Computed values

Compound  Case  Method  Remark  log10 of the rate coefficient in s⁻¹ for crossing the barrier out of the adsorbed state at 800 °C  log10 of the rate coefficient in s⁻¹ for crossing the barrier out of the adsorbed state at 1000 °C
Si(001)-(2×1):H with non-rebonded SB steps  reaction Si3H8(g) + H* → Si2H5* + SiH4(g) (exchange with a surface group; the molecule's Si atom gives one of its own H atoms to the leaving group, and takes the surface's) at a surface Si atom at a step's edge, 4.73 nm² slab cell  transition-state theory on ωB97M-V//r2SCAN+rVV10  not checked against measurements  4.8  5.9
H-passivated Si(001)-(2×1)  reaction Si2H6(g) + H* → Si2H5* + H2(g) (exchange with a surface group; the molecule's Si atom gives one of its own H atoms to the leaving group, and takes the surface's) at a surface Ge atom next to Ge, 2.36 nm² slab cell  transition-state theory on HSE06-D3(BJ)//r2SCAN+rVV10  not checked against measurements  3.7  5.3